Simulation summary

Formula & System & Theory & Mean length of the stretching bonds [Å] \\
\hline
α-cristobalite SiO$_2$(101) surface with 4.9 single silanol groups per nm² & band of the O-H stretch of hydrogen-bonded OH bonded to Hf and Si (one mode per cell) at the reacting site before the step O-HfCl3* + HCOOH → O-HfCl2(O2CH)* + HCl (earlier: HfCl4 binds at O-H and loses Cl as HCl), 1.6 nm² surface cell & rev-vdW-DF2 & 0.990 \\